According to LDA, a Cl substitutional on S (Cl_{S}) (site 3 of 3) in ordered MoS0.75Te1.25 in Cm (sublattice concentration 1/6) (remark: doubtful) has a net spin moment of the cell of 0.000 μB and a largest spin moment on one atom of 0.000 μB.
At the PBE level, a Mo substitutional on Ta (Mo_{Ta}) (site 1 of 2) in LuScTa2O8 in P2 (sublattice concentration 1/4) shows a net spin moment of the cell of 1 μB.
At the WC level, a Ta substitutional on Sn (Ta_{Sn}) in SnSSe in P-3m1 (x_Ta = 25%) (remark: doubtful) shows a net spin moment of the cell of 0.488 μB and a largest spin moment on one atom of 0.285 μB.
According to RPBE, a neutral vacant Mg site (Va_{Mg}) in ordered Mg0.75Zn0.25O in Pm-3m (simulation box of 32 atoms) (remark: doubtful: the moment doesn't fit the electron count, so bands are partly filled on this k-mesh) has a net spin moment of the cell of 1.034 μB and a largest spin moment on one atom of 0.068 μB.
According to PBEsol, a vanadium substitutional on Sn (site 2 of 2) in Cu4CdZnSn2S8 in P-42m (sublattice concentration 1/4) has a net spin moment of the cell of 1 μB and a largest spin moment on one atom of 1.047 μB.
At the PBE level, Ga substituting for Zn in Zn3Al2S6 in R3 (1 in 9) (remark: doubtful: the moment doesn't fit the electron count, so bands are partly filled on this k-mesh) shows a net spin moment of the cell of 0.865 μB and a largest spin moment on one atom of 0.249 μB.
At the PW91 level, a Bi substitutional on Cd (Bi_{Cd}) in Li2CdZnP2 in R3m (x_Bi = 25%) (remark: doubtful) shows a net spin moment of the cell of 0.096 μB and a largest spin moment on one atom of 0.034 μB.
At the PBEsol level, a neutral vacant In site (Va_{In}) (6-fold site) in inverse spinel CdIn2O4 in Imma (simulation box of 28 atoms) shows a net spin moment of the cell of 3 μB and a largest spin moment on one atom of 0.273 μB.
According to PBEsol, a neutral Si vacancy (site 12 of 15) in GeSi15 in Cm (48-atom cell) (remark: doubtful: the moment doesn't fit the electron count, so bands are partly filled on this k-mesh) has a net spin moment of the cell of 0.750 μB and a largest spin moment on one atom of 0.114 μB.
At the PBEsol level, a neutral vacant N site (Va_{N}) (site 3 of 6) in ordered In0.5Sc0.5N in Cm (simulation box of 36 atoms) shows a net spin moment of the cell of 1 μB and a largest spin moment on one atom of 0.061 μB.
At the rSCAN level, a N substitutional on O (N_{O}) (next to 1 Sb) in Cs2BiSbO4 in C2 (x_N = 6.25%) shows a net spin moment of the cell of 1 μB and a largest spin moment on one atom of 0.354 μB.
At the PBEsol level, a N substitutional on O (N_{O}) (3-fold site) in beta-K2SO4-type Ba2SiO4 (sublattice concentration 1/16) shows a net spin moment of the cell of 1 μB.
At the PBE+D3(BJ) level, a Mn substitutional on Zn (Mn_{Zn}) in ordered Mg0.5Zn0.5O in Pmma (sublattice concentration 1/8) shows a net spin moment of the cell of 4.969 μB and a largest spin moment on one atom of 4.328 μB.
At the PBE level, a Pt substitutional on Na (Pt_{Na}) in NaHF2 in R-3m (sublattice concentration 1/8) shows a net spin moment of the cell of 1 μB and a largest spin moment on one atom of 0.805 μB.
At the PBE level, As substituting for S in rock-salt MgS in Fm-3m (12.5% As) (remark: doubtful) shows a net spin moment of the cell of 0.408 μB and a largest spin moment on one atom of 0.139 μB.
At the vdW-DF-C09 level, an As substitutional on S (As_{S}) (site 1 of 3) in Hf2ZrS6 in P-3m1 (sublattice concentration 1/24) (remark: doubtful: the moment doesn't fit the electron count, so bands are partly filled on this k-mesh) shows a net spin moment of the cell of 0.706 μB and a largest spin moment on one atom of 0.278 μB.
At the PBEsol level, a Ga substitutional on Sn (Ga_{Sn}) (next to 6 S) in ordered SnS1.75Se0.25 in R3m (sublattice concentration 1/8) (remark: doubtful) shows a net spin moment of the cell of 0.409 μB and a largest spin moment on one atom of 0.055 μB.
At the PBE level, neutral antisite Te on the Zn sublattice (Te_{Zn}) (site 3 of 3) in ordered Hg0.5Zn0.5Te in P3m1 (simulation box of 36 atoms) (remark: doubtful) shows a net spin moment of the cell of 0.124 μB and a largest spin moment on one atom of 0.031 μB.
At the PBEsol level, a Ba substitutional on K (Ba_{K}) in KMgP in P4/nmm (sublattice concentration 1/8) (remark: doubtful) shows a net spin moment of the cell of 0.246 μB and a largest spin moment on one atom of 0.012 μB.
According to HSE06, a neutral Cs vacancy in Cs2AgBiF6 in Fm-3m (30-atom cell) (remark: doubtful) has a net spin moment of the cell of 0.250 μB and a largest spin moment on one atom of 0.091 μB.
According to AM05, a neutral vacant Zn site (Va_{Zn}) (site 1 of 2) in ordered Mg0.2Zn0.8O in R-3m (simulation box of 40 atoms) has a net spin moment of the cell of 1.974 μB and a largest spin moment on one atom of 0.214 μB.
According to optB88-vdW, a Sb substitutional on S (Sb_{S}) (site 1 of 4) in ordered W0.75Mo0.25S2 in Pmm2 (sublattice concentration 1/16) (remark: doubtful: the moment doesn't fit the electron count, so bands are partly filled on this k-mesh) has a net spin moment of the cell of 0.761 μB and a largest spin moment on one atom of 0.178 μB.
At the PBE level, a neutral vacant Ti site (Va_{Ti}) (5-fold site) in BaSrTi2O6 in P4mm (simulation box of 30 atoms) (remark: doubtful: the moment doesn't fit the electron count, so bands are partly filled on this k-mesh) shows a net spin moment of the cell of 3.875 μB and a largest spin moment on one atom of 0.590 μB.
At the PBE level, a Bi substitutional on Sn (Bi_{Sn}) in a sheet of SnSe2 (x_Bi = 8.33%) (remark: doubtful: the moment doesn't fit the electron count, so bands are partly filled on this k-mesh) shows a net spin moment of the cell of 0.500 μB and a largest spin moment on one atom of 0.039 μB.